First-principles data

indium gallium aluminum arsenide InGa3Al8As12 (Cm, #8)
functional: r²SCAN-L
remark: doubtful: it includes the strain energy of another functional's geometry
InAl2As3–GaAl2As3 mixing energy (Imm2 endmembers as reference): 2.402 meV/atom

indium gallium aluminum arsenide In3GaAl8As12 (Cm, #8)
functional: PBEsol+D3(BJ)
remark: doubtful: it includes the strain energy of another functional's geometry
InAl2As3–GaAl2As3 mixing energy (Imm2 endmembers as reference): 1.898 meV/atom